DFT results

formula & system & method & remark & smallest eigenvalue of the on-site force-constant matrix of Mg [eV/Å²] & middle eigenvalue of the on-site force-constant matrix of Mg [eV/Å²] & on-site spring constant k$_{max}$ of magnesium in the direction of greatest stiffness [eV/Å²] \\
\hline
beta-Si$_{3}$N$_{4}$ & Mg dopant on a Si site, charge state -2 & HSE06 hybrid DFT & its small supercell probably lowers the symmetry & 15.6 & 18.1 & 21.2 \\